Simulation summary

Crystal & Case & Theory & Remark & Result \\
\hline
single nitrogen vacancy near the interface of fully strained Al0.25Ga0.75N on (0001)-oriented GaN & 1.6 Å inside GaN from its Ga-polar (0001) interface with Al0.25Ga0.75N (interface 1), bonded to 4 Ga & HISS & one site in one model; the same calculation in HSE06 missed its lab check & spacing of the (q/q−1) and (q+1/q) charge transition levels, U_eff = ε(q/q−1) − ε(q+1/q), at q = +2 -0.06 eV; spacing of the (q/q−1) and (q+1/q) charge transition levels, U_eff = ε(q/q−1) − ε(q+1/q), at q = +1 2.74 eV; spacing of the (q/q−1) and (q+1/q) charge transition levels, U_eff = ε(q/q−1) − ε(q+1/q), at q = 0 0.06 eV \\
gas-phase reaction SiH3Br → SiH3 + Br & - & a collision-limit estimate on CCSD(T)//PBE0-D3(BJ) & not checked against measurements & log10 k_∞ (s⁻¹), upper bound, 200 °C -25.4; log10 k_∞ (s⁻¹), upper bound, 300 °C -18.1; log10 k_∞ (s⁻¹), upper bound, 400 °C -12.9 \\